DFT results

compound	symmetry	theory	remark	magnetization M [Bohr magnetons per atom]
monoclinic Cr2AgF7	C2/c	r²SCAN	-	0.00
GaTi14Sn4RuO40	P-1	r²SCAN	-	0.00
rhombohedral CdHgTeS	R3m	r²SCAN+rVV10	-	0.00
AgW19Te6Se32	R3	r²SCAN+rVV10	the magnetic order is undecided	0.01
triclinic WTi11Hf4O32	P1	HSE	the magnetic order is undecided	0.04
rhombohedral As3Se2	R-3m	vdW-DF-cx	-	0.00
tetragonal SnMgK2Se2S2	P-421m	GGA-PBEsol	-	0.00
tetragonal Zn3Au2Cu9Pd2Sb2	P4mm	r²SCAN	-	0.00